At the r2SCAN ΔSCF on HSE06 geometries level, a Si atom (bonded to 2 O at 1.62 to 1.63 Å and 2 Ge at 2.36 Å; bonded to the added O; 0.4 Å into the Si0.75Ge0.25 from the Si0.75Ge0.25/SiO2 interface at the channel's lower face) at a Si dangling bond (backed by two Ge and one O) with added OH (charge 0; 0.4 Å into the amorphous SiO2 from the Si0.75Ge0.25/SiO2 interface at the channel's lower face) in a stack of Si0.75Ge0.25(001) channel strained to Si with HfO2/SiO2 as gate dielectric (remark: atoms' shifts narrowly missed their lab check; one small model of the interface; the alloy is an ordered stand-in; the frozen core made Si's shifts 12% too large in test molecules) shows a Si 2p core-level shift (CLS) referenced to the same atom in the defect-free cell of 0.49 eV.
At the r2SCAN ΔSCF on HSE06 geometries level, a Si atom (bonded to 4 O at 1.60 to 1.64 Å; 5.2 Å from the defect's centre; 3.5 Å into the amorphous SiO2 from the interface) at interstitial H (charge +1; at the interface) in a stack of SiO2/4H-SiC(11-20) structure after nitridation (remark: atoms' shifts narrowly missed their lab check; one small model of the interface; the frozen core made Si's shifts 12% too large in test molecules; includes this model's interface dipole) shows a Si 2p binding energy minus its average over interior sites of the 4H-SiC without the defect of 3.31 eV.
According to r2SCAN ΔSCF on HSE06 geometries, a Si atom (bonded to 4 Si at 2.35 to 2.42 Å; 1.3 Å from the defect's centre; 0.5 Å into the Si0.75Ge0.25 from the interface) at an O vacancy (charge 0; 0.6 Å into the amorphous SiO2 from the interface) in a stack of SiO2/strained-Si0.75Ge0.25(110) (in-plane lattice constant of Si) (remark: atoms' shifts narrowly missed their lab check; one small model of the interface; the frozen core made Si's shifts 12% too large in test molecules) has a Si 2p core-level shift (CLS) referenced to the same atom in the defect-free cell of -0.67 eV.